First-principles data

Calculations on CrPtRb4Se4 (space group P21) with GGA-PBE yield a formation energy of -0.8 eV atom⁻¹.
Calculations on RhBa2O4 (space group I4/mmm) (double counting: following, kelvin: 600) with PBEsol+DMFT at 600 K, paramagnetic yield an Eg (DMFT, paramagnetic) of 0.0 eV, a correlation-induced mass enhancement calculated with DMFT of 1.6, a γ per formula unit (DMFT) of 19.6 mJ/(mol K²), a largest screened local moment along one axis from paramagnetic DMFT of 0.4 Bohr magnetons and a largest instantaneous local magnetic moment along one axis from DMFT of 1.37 Bohr magnetons.
Calculations on KAl(CO3)(OH)2 (space group Cmcm) with DD-r²SCANH yield an Eg^dir − Eg (DD-r2SCANH) of 0.00 eV.
With HSE, we obtain for CsAlS2O8 (space group P-3m1) a calculated Eg (direct) of 7.57 eV.
With r²SCAN+rVV10, we obtain for GaInAg2S4 (space group I-4) an exothermicity of the O2 uptake reaction of 4.21 eV per molecule and a first-step gravimetric O2 capacity of 4.5 %.
Calculations on PuNaK2F8 (space group I4/mmm) with r²SCAN yield a modulus of elasticity in shear of 18 GPa and an E of 46 GPa.
With r²SCAN, we obtain for Be2YbAs2 (space group P-3m1) a formation energy of -0.8 eV atom⁻¹.
Calculations on FeTiH6 (space group R-3) with GGA-PBE yield a calculated Eg (direct) of 0.22 eV.